Calculated properties

Compound	Case	Method	Remark	Lowest principal value of the elastic dipole (positive if it expands the crystal) (charge -1, Fermi level at the valence band top) [eV]	Middle principal value of the elastic dipole (positive if it expands the crystal) (charge -1, Fermi level at the valence band top) [eV]	Highest principal value of the elastic dipole (positive if it expands the crystal) (charge -1, Fermi level at the valence band top) [eV]
4H-carborundum	point defect Ir_i, energetically preferred configuration in each charge state	DFT-HSE06	not checked against measurements	20.3	25.7	40.6